Computed values

Formula	Space group	System	Method	Remark	Result
cubic Ir₄N	Pm3̄m	-	MACE-MPA-0 (machine-learned potential)	-	bulk modulus 283 GPa
W2MoRh	R-3m	on the lattice of W2MoCo	hybrid DFT (HSE06)	-	calculated VBM–CBM gap 0.00 eV
In2Si2O7	Fd-3m	+5.4% shear strain between [001] and [110]	PET-OMAD-S (machine-learned potential)	-	strain energy 7.041 meV per atom; σ_shear 4.366 GPa
tetragonal SbSO	I4/mmm	at p = 2 GPa	hybrid DFT (HSE06)	doubtful	calculated VBM–CBM gap 0.27 eV
rhombohedral EuOBr	R3̄m	-	DFT (PBEsol)	-	D(E) averaged from about 0.2 eV below to about 0.2 eV above E_F 1.953 states/eV per atom; DOS spin polarization near E_F 100 %; largest local magnetic moment (spin contribution) 6.072 μB
monoclinic Li₂CrBr₄	C2/m	biaxial ε_∥ = -0.8%, (010) plane	hybrid DFT (HSE06)	-	calculated VBM–CBM gap 2.89 eV
orthorhombic TiAg₆Al₅	Cmmm	biaxial ε_∥ = +0.5%, (001) plane	DFT (PBEsol)	-	average volume per atom 16.2 Å³ per atom
trigonal NaCu₂LaP₂	P3̄m1	-	hybrid DFT (HSE06)	-	calculated VBM–CBM gap 0.00 eV